We ran r2SCAN+U on rhombohedral MnSiB2O6 (R-3) and found that its modulus of rigidity is 95 GPa and its modulus of elasticity in tension is 242 GPa. When BiSbTe2Se2 (Cm) is calculated with r2SCAN+rVV10, the modulus of rigidity is 12 GPa and the modulus of elasticity in tension is 32 GPa.